CHGNet 0.3.0 (machine-learned potential) gives ZrTi2O6 (space group C2) (+0.75% biaxial strain in the (100) plane) (remark: doubtful) a volume of 22.0 Å^3/atom.
PET-MAD-S 1.6+D3(BJ) (machine-learned potential) predicts that ordered MoS1.25Se0.75 (space group Cm) (-3.6% biaxial strain in the (100) plane) has a volume of 17.7 Å^3/atom.
GGA-PBE predicts that Sm2Mn2Ni15 (space group R-3m) has a volume of 12.9 Å^3/atom.
r²SCAN gives LiScS2 (space group R-3m) (-3% biaxial strain in the (0001) plane) a volume of 17.1 Å^3/atom.